Calculated properties

## PtCd4 (110) in Im-3m, No. 229
DFT-r2SCAN results
non-dissociative H2O adsorption energy with the r2SCAN functional: -0.33 eV

## Zn10Ti19O48 in C2, No. 5
DFT-HSE06 results
ion-clamped dielectric constant: 4.53
lowest optical phonon frequency at Γ: 54 1/cm
maximum zone-center phonon frequency with LO-TO splitting: 855 1/cm

## Ba8Ta16O31 in I4/mmm, No. 139
DFT-r2SCAN results
rigidity modulus: 107 GPa
modulus of elasticity: 270 GPa

## Na7Mg8CdOF23 in Pm, (010) surface, another cut
r2SCAN+rVV10 results
surface energy σ: 0.78 J/m2

## LiNiCuZnSb2 in I2_12_12_1, No. 24
DFT-r2SCAN results
rigidity modulus: 37 GPa
modulus of elasticity: 96 GPa

## Cd4ZnS5 in R3m, No. 160
derived from HSE06, and from the study of doping limits (r2SCAN, against HSE06's band edges) results
doping-limit window width: 2.74 eV

## Hf2Zr2Hg2C3 in P-3m1, No. 164
DFT-PBEsol results
V/N: 15.5 Å³/atom

## Ti2CN in I4_1/amd, No. 141
DFT-r2SCAN results
V/N: 9.8 Å³/atom

## Mg2V4O9 in C2/c, No. 15
DFT-r2SCAN results
formation energy: -2.74 eV per atom

## MgHg3S4 in P-43m, No. 215
r2SCAN+rVV10 results
B_0: 61 GPa

## Sr2La2SiTe2Se in R-3m, No. 166
r2SCAN+rVV10 results
V/N: 33.0 Å³/atom

## AgCu2NbTe4 in P-42m, No. 111
DFT-HSE06 results
calculated minimum direct band gap: 2.00 eV
calculated E_gap with SO coupling: 1.32 eV

## Li6MgTe4 in P4_2/nmc, No. 137
DFT-r2SCAN results
rigidity modulus: 16 GPa
modulus of elasticity: 40 GPa

## Sc2AlSb3O12 in P2_1/c, No. 14
r2SCAN+rVV10 results
V/N: 11.2 Å³/atom

## TiSnO4 in P2/c, No. 13
G₀W₀@r2SCAN results
calculated minimum direct gap minus fundamental gap from G0W0, excluding exciton binding: 0.19 eV

## Sr3As2S6 in C2/c
G₀W₀@r2SCAN results
calculated E_g^G₀W₀: 2.41 eV

## CuAl5S8 in P4_332, No. 212, spin-unpolarized
r2SCAN+rVV10 results
V/N: 17.6 Å³/atom

## Ca4MgSn3 in I4/mcm
DFT-r2SCAN results
V/N: 28.6 Å³/atom

## SrTaN2 in R-3m, No. 166
DFT-r2SCAN results
theoretical density: 9.35 g/cm³
energy relative to the most stable decomposition products: 144 meV atom⁻¹
cohesive energy per atom: 6.05 eV per atom
N(E_F): 0.34 per eV per atom

## CuAlHf2N4 (11-20) in P3m1, No. 156
DFT-r2SCAN results
surface energy σ: 2.16 J/m2

## Ba4ZnO in Cmcm, No. 63
DFT-r2SCAN results
maximum local moment m_max: 0.23 μB
μ_0M: 0.00 T
modulus of the electron spin polarization P(E_F): 0.00 %
energy advantage of parallel spin alignment over the best alternative arrangement: -29 meV per magnetic atom

## Y2NF3 in I-42d, No. 122
r2SCAN+rVV10 results
B_0: 128 GPa

## Zn18GaZr20N40 in P1, No. 1
DFT-r2SCAN results
V/N: 12.4 Å³/atom

## La2(CN2)3 in R-3c
DFT-r2SCAN results
electron effective mass m*: 1.42 m₀